Relaxed structures from a DFT study of Mg at the Σ13 (510)[001] symmetric tilt grain boundary in bcc Mo

They can include metastable forms and reference structures, such as a clean host or a free molecule. Learned potentials proposed many of the starting structures, and made any amorphous part.

A bicrystal and its third vector (MgMo125), relaxed in r2SCAN:
126
Lattice="4.7262 8.0329 0.0013 -4.7262 8.0329 -0.0013 0.0071 0 26.4698" pbc="T T T"
Mo -3.15 6.82 -0.001
Mo 0.001 6.817 0
Mo 3.151 6.817 0.001
Mo -3.15 9.971 -0.001
Mo 0.001 9.97 0
Mo 3.151 9.97 0
Mo 0.001 3.775 1.272
Mo -1.573 11.808 1.272
Mo 1.577 11.809 1.271
Mo 0.002 0.575 1.608
Mo -1.574 8.608 1.608
Mo 1.577 8.61 1.608
Mo -1.574 5.627 2.196
Mo 1.577 5.627 2.198
Mo 0.002 13.66 2.197
Mo -3.149 10.491 2.977
Mo 0.002 10.492 2.982
Mo 3.152 10.492 2.982
Mo -3.149 7.411 3.461
Mo 0.002 7.411 3.461
Mo 3.152 7.411 3.462
Mo 0.002 4.348 4.179
Mo -1.573 12.381 4.179
Mo 1.577 12.38 4.176
Mo 0.001 1.225 4.741
Mo -1.573 9.257 4.741
Mo 1.577 9.26 4.745
Mo -1.574 6.182 5.334
Mo 1.577 6.185 5.337
Mo 0.002 14.215 5.335
Mo -1.574 3.089 5.999
Mo 1.577 3.089 5.988
Mo 0.002 11.122 6
Mo -3.149 8.036 6.605
Mo 0.002 8.033 6.601
Mo 3.153 8.033 6.601
Mo 0.001 4.952 7.215
Mo -1.573 12.984 7.215
Mo 1.577 12.985 7.212
Mo 0.001 1.852 7.851
Mo -1.573 9.885 7.851
Mo 1.577 9.888 7.873
Mo -1.572 6.804 8.454
Mo 1.578 6.812 8.47
Mo 0.001 14.837 8.456
Mo -1.574 3.693 9.041
Mo 1.577 3.689 9.016
Mo 0.002 11.726 9.042
Mo -3.148 8.644 9.743
Mo 0.007 8.659 9.737
Mo 3.149 8.659 9.737
Mo -3.149 5.564 10.238
Mo 0.003 5.584 10.24
Mo 3.151 5.584 10.241
Mo -0.016 2.423 10.934
Mo -1.558 10.456 10.932
Mo 1.576 10.434 11.016
Mo -1.542 7.446 11.583
Mo 1.579 7.471 11.636
Mo -0.025 15.479 11.586
Mo 1.573 4.275 11.933
Mo -1.582 4.243 11.968
Mo 0.003 12.276 11.969
Mo -3.143 6.141 13.234
Mo 0.002 6.074 13.235
Mo 3.165 6.074 13.236
Mo -0.01 9.218 13.234
Mo 3.177 9.218 13.237
Mg -3.143 9.377 13.234
Mo -1.562 4.243 14.5
Mo 1.594 4.276 14.538
Mo 0.022 12.276 14.501
Mo 1.588 7.472 14.834
Mo -1.534 7.446 14.883
Mo -0.017 15.479 14.886
Mo -0.001 2.424 15.538
Mo 1.591 10.434 15.454
Mo -1.543 10.456 15.537
Mo -3.136 5.564 16.23
Mo 0.016 5.584 16.23
Mo 3.164 5.584 16.231
Mo -3.137 8.644 16.725
Mo 0.018 8.659 16.734
Mo 3.161 8.659 16.734
Mo -1.561 3.693 17.427
Mo 0.015 11.726 17.428
Mo 1.59 3.689 17.455
Mo -1.56 6.804 18.013
Mo 1.59 6.812 18
Mo 0.013 14.837 18.015
Mo 0.014 1.852 18.619
Mo -1.56 9.884 18.619
Mo 1.59 9.888 18.598
Mo 0.014 4.952 19.255
Mo -1.56 12.985 19.255
Mo 1.59 12.985 19.258
Mo -3.136 8.036 19.863
Mo 0.014 8.033 19.869
Mo 3.165 8.033 19.87
Mo -1.561 3.089 20.469
Mo 1.59 3.089 20.482
Mo 0.015 11.122 20.47
Mo -1.561 6.182 21.134
Mo 1.59 6.185 21.133
Mo 0.015 14.215 21.135
Mo 0.014 1.225 21.729
Mo -1.56 9.257 21.729
Mo 1.59 9.26 21.725
Mo 0.014 4.348 22.292
Mo -1.56 12.381 22.292
Mo 1.59 12.38 22.295
Mo -3.136 7.411 23.006
Mo 0.014 7.411 23.01
Mo 3.165 7.411 23.011
Mo -3.136 10.491 23.491
Mo 0.014 10.492 23.488
Mo 3.165 10.492 23.488
Mo -1.561 5.627 24.272
Mo 1.59 5.627 24.273
Mo 0.014 13.66 24.273
Mo 0.015 0.575 24.862
Mo -1.561 8.607 24.862
Mo 1.59 8.61 24.862
Mo 0.013 3.775 25.199
Mo -1.561 11.808 25.199
Mo 1.589 11.809 25.199
